Computed values

Formula & System & Theory & Remark & XPS chemical shift of Xe 3d5/2 vs. Xe bonded to 2 F in XeF$_2$(g) (adsorbate-free surface work function added) [eV] \\
\hline
adsorbate-free Ta (110) facet & Xe atom (no bond to the surface) of reacted XeF2 (split into Xe (with no bond to the surface) and 2 × F (on Ta)), adsorption density 0.81 nm⁻² & RPBE ΔSCF on r2SCAN+rVV10 geometries & not checked against measurements; other products may be lower & -4.40 \\